| Compound | Space group | System | Method | Remark | Maximum zone-center phonon frequency (no LO-TO splitting) [cm⁻¹] |
|---|---|---|---|---|---|
| SrScIr4 | F-43m, No. 216 | in the SrYIr4 lattice | PET-OMat-S (machine-learned potential) | without LO-TO splitting | 193 |
| BaPdBi2 | Cmcm, No. 63 | - | HSE06 | without LO-TO splitting | 142 |
| PdPtAuCu2 | Cm | at 2.5 GPa | PBEsol | without LO-TO splitting | 219 |
| SrCaO4 | C2, No. 5 | (001) plane strained biaxially by +3%, remaining dimensions unchanged | r²SCAN | without LO-TO splitting | 856 |